DFT results

[DFT-HSE06] Co7Ni2Ir (C2/m): calculated band gap = 0.0 eV
[DFT-r2SCAN] Ho3CuGeS7 (P6_3): elastic constant (C11) = 134 GPa, elastic constant (C12) = 43.1 GPa, elastic constant (C13) = 55.8 GPa, elastic constant (C33) = 65.9 GPa, elastic constant (C44) = 41.1 GPa